Computed values

Ir(CH$_{2}$CHCH$_{2}$)(CO)* on Ir(100)
functional: rev-vdW-DF2
C-O bond length within the adsorbate: 1.16 Å